Computed values

Formula	Case	Functional	Remark	Result
ring cleavage of cyclo[BBB]* to give BBB* on the (0001) facet of Ru	-	harmonic transition-state theory on RPBE//rev-vdW-DF2	-	log₁₀ of the forward rate constant k_f (s⁻¹) at 200 °C 11.9; log₁₀ of the forward rate constant k_f (s⁻¹) at 300 °C 12.1; log₁₀ of the forward rate constant k_f (s⁻¹) at 400 °C 12.2; log10 of the reverse rate coefficient in s⁻¹ at 300 °C 4.8
surface reaction SiF3_ads → SiF2_ads + F_ads on single-crystal Mo(110)	-	harmonic transition-state theory on rev-vdW-DF2	this method missed its lab check on barriers	log₁₀ of the forward rate constant k_f (s⁻¹) at 200 °C 7.1; log₁₀ of the forward rate constant k_f (s⁻¹) at 300 °C 8.1; log₁₀ of the forward rate constant k_f (s⁻¹) at 400 °C 8.9; log10 of the reverse rate constant in s⁻¹ at 300 °C, per site at unit coverages 9.7
reaction Ir(acac)(CO)2* + O* → Ir(CH3C(O)CC(CH3)O)(CO)2* + OH* on Ir(111) precovered with 5.0 O per nm²	1.61 nm² cell, acac: acetylacetonate	harmonic transition-state theory on rev-vdW-DF2	this method missed its lab check on clean surfaces' barriers; may be too fast, as any rise to the separated fragments isn't counted	log₁₀(k_1/s⁻¹), forward step, per site with θ = 1 for each adsorbed reactant, T = 200 °C -5.4; log₁₀(k_1/s⁻¹), forward step, per site with θ = 1 for each adsorbed reactant, T = 300 °C -2.4; log₁₀(k_1/s⁻¹), forward step, per site with θ = 1 for each adsorbed reactant, T = 400 °C -0.3
surface reaction CH3C(C)CH3_ads → CH3C(C)CH2_ads + H_ads on single-crystal Rh(111)	-	harmonic transition-state theory on r2SCAN+rVV10//rev-vdW-DF2	the same calculation in rev-vdW-DF2 missed its lab check on barriers; the slab's lower magnetic state isn't used	log₁₀ of the forward rate constant k_f (s⁻¹) at 200 °C 6.7; log₁₀ of the forward rate constant k_f (s⁻¹) at 300 °C 7.7; log₁₀ of the forward rate constant k_f (s⁻¹) at 400 °C 8.5; log10 of the reverse rate constant in s⁻¹ at 300 °C, per site at unit coverages 6.9